DFT results

Task: estimate the rMS-RPBEl result for Ta substituting for Pt (site 1 of 2) in Pt3Al (I4/mcm) (1 in 24).
Answer: density of states within about 0.4 eV of the Fermi level 0.436 states/eV per atom

Task: estimate the DFT (PBEsol) result for the point defect Ga_Pb in rhombohedral Pb₂TaRuO₆ (R3̄, #148) (1 in 6).
Answer: density of states within about 0.4 eV of the Fermi level 0.339 states/eV per atom, spin polarisation near the Fermi level -48.62 %, net spin moment of the cell 3.992 μB and largest spin moment on one atom 0.833 μB

Q: What does DFT (PBEsol) give for the point defect Si_Ga in tetragonal FeNiGa₂ (P4/mmm, #123) (1 in 16)?
A: The density of states within about 0.4 eV of the Fermi level is 0.572 states/eV per atom.

Task: estimate the HSE06 hybrid DFT result for the point defect Bi_Si (site 2 of 2) in tetragonal MoSi₇C₈ (I4̄m2, #119) (1 in 14).
Answer: density of states within about 0.4 eV of the Fermi level 0.123 states/eV per atom, spin polarisation near the Fermi level 18.70 %, net spin moment of the cell 4.337 μB and largest spin moment on one atom 1.201 μB

Task: estimate the r2SCAN meta-GGA result for the point defect Te_P in tetragonal YNiP₂ (I4̄m2, #119) (1 in 18).
Answer: density of states within about 0.4 eV of the Fermi level 0.301 states/eV per atom

Q: What does DFT (PBEsol) give for triclinic AuAg₅Zn₆ (P1̄, #2) (remark: doubtful: the k-mesh, or the interpolation on it, may be too coarse)?
A: The density of states within about 0.4 eV of the Fermi level is 0.236 states/eV per atom.

Task: estimate the DFT (PBEsol) result for AlInB4SbAs5 (Cm) (remark: doubtful).
Answer: density of states within about 0.4 eV of the Fermi level 0.183 states/eV per atom

Task: estimate the r2SCAN meta-GGA result for the point defect P_S (5-fold site) in triclinic In₃S₄ (P1̄, #2) (1 in 20).
Answer: density of states within about 0.4 eV of the Fermi level 0.177 states/eV per atom

Q: What does DFT (PBEsol) give for Ta substituting for Cu in La2Cu2O5 (Pbam) (1 in 8) (remark: doubtful: the average over energy may be far from the value at the Fermi level itself, and can even change the other way)?
A: The density of states within about 0.4 eV of the Fermi level is 0.187 states/eV per atom.

Task: estimate the AM05 result for La3SeS2 (P-3m1).
Answer: density of states within about 0.4 eV of the Fermi level 0.576 states/eV per atom

Q: What does HSE03 give for the neutral point defect V_Zn (site 2 of 4) in trigonal YSc₃Zn₈ (P3m1, #156) (36-atom cell)?
A: The density of states within about 0.4 eV of the Fermi level is 0.625 states/eV per atom.

Q: What does DFT (PBEsol) give for NbIr (Pmma)?
A: The density of states within about 0.4 eV of the Fermi level is 0.848 states/eV per atom.

Q: What does r2SCAN meta-GGA give for monoclinic Ba₃Zn₂Pb₄ (C2/m, #12)?
A: The density of states within about 0.4 eV of the Fermi level is 0.286 states/eV per atom.

Task: estimate the r2SCAN+SOC result for a neutral Pt-on-Hf antisite in Mg2HfPt3 (P-3m1) (36-atom cell).
Answer: density of states within about 0.4 eV of the Fermi level 0.434 states/eV per atom

Task: estimate the HSE06 hybrid DFT result for Pd5Ag (P4/mmm).
Answer: density of states within about 0.4 eV of the Fermi level 0.966 states/eV per atom

Q: What does HISS give for the point defect Sb_Nb (site 1 of 3) in trigonal Ta₅Nb₃C₂N₂ (P3m1, #156) (1 in 12)?
A: The density of states within about 0.4 eV of the Fermi level is 0.314 states/eV per atom.